{"compound": "Tm2S3", "space_group": "R-3c", "method": "r2SCAN meta-GGA", "remark": "4f moments left out", "net moment [μB/atom]": 0.00}
{"compound": "FeRu3Si4", "space_group": "P4/mmm", "method": "r2SCAN meta-GGA", "remark": "the magnetic order is undecided", "net moment [μB/atom]": 0.06}